r2SCAN run on orthorhombic W₂C, dilute Au dopant (remark: it replaces W) finished: dissolution energy at saturation = 2.93 eV, volume change ΔV = 4.0 Å³ per solute atom
r2SCAN run on SrCo₂Ge₂ (I4/mmm), dilute As dopant (remark: it replaces Ge) finished: dissolution energy at saturation = 0.40 eV, volume change ΔV = 0.8 Å³ per solute atom
r2SCAN run on Pd₃Te₂ (Cmcm), dilute Cu dopant (remark: it replaces Pd) finished: dissolution energy at saturation = 0.37 eV, volume change ΔV = -1.4 Å³ per solute atom
r2SCAN run on CaAu3Ga (Pa-3), dilute Ta solute (remark: it replaces Ga) finished: dissolution energy at saturation = 1.19 eV, volume change ΔV = 1.7 Å³ per solute atom
r2SCAN run on Sr2Bi2Ti2OF2 (I4/mmm), dilute N solute on O's site finished: dissolution energy at saturation = 0.61 eV, volume change ΔV = -0.9 Å³ per solute atom
r2SCAN run on TaW3 (Fm-3m), dilute Si solute (remark: it replaces W) finished: dissolution energy at saturation = 1.87 eV, volume change ΔV = -2.2 Å³ per solute atom
r2SCAN run on ScRh₆P₄ (P-6), dilute Fe dopant (remark: it replaces Rh) finished: dissolution energy at saturation = 0.02 eV, volume change ΔV = -3.5 Å³ per solute atom, μ_solute = 1.6 μ_B
r2SCAN run on Fe₂Si (P-3m1), dilute As dopant (remark: it replaces Si) finished: dissolution energy at saturation = 1.18 eV, volume change ΔV = 3.4 Å³ per solute atom
r2SCAN run on rock-salt TaC (Fm-3m), dilute Sb dopant (remark: it replaces Ta) finished: dissolution energy at saturation = 4.73 eV, volume change ΔV = 4.7 Å³ per solute atom
r2SCAN run on ScZrMo₄ (F-43m), dilute Mn dopant (remark: it replaces Mo) finished: dissolution energy at saturation = 0.35 eV, volume change ΔV = -3.2 Å³ per solute atom, μ_solute = 2.9 μ_B
r2SCAN run on B20 CoSi, dilute Pt dopant (remark: it replaces Co) finished: dissolution energy at saturation = 0.92 eV, volume change ΔV = 7.2 Å³ per solute atom
r2SCAN run on Ni₃N (P6₃22), dilute Si dopant (remark: it replaces Ni) finished: dissolution energy at saturation = 3.25 eV, volume change ΔV = 1.1 Å³ per solute atom
r2SCAN run on layered perovskite Sr₂RuO₄ (I4/mmm), dilute Sb dopant (remark: it replaces Ru) finished: dissolution energy at saturation = 0.36 eV, volume change ΔV = 5.8 Å³ per solute atom
r2SCAN run on MAX-phase V₂GaC, dilute Au dopant (remark: it replaces Ga) finished: dissolution energy at saturation = 0.07 eV, volume change ΔV = 3.5 Å³ per solute atom
r2SCAN run on orthorhombic RuB₂, dilute Cu dopant (remark: it replaces Ru) finished: dissolution energy at saturation = 1.85 eV, volume change ΔV = -1.5 Å³ per solute atom
r2SCAN run on full-Heusler MgPd₂Sb, dilute Si dopant (remark: it replaces Sb) finished: dissolution energy at saturation = 0.41 eV, volume change ΔV = -8.2 Å³ per solute atom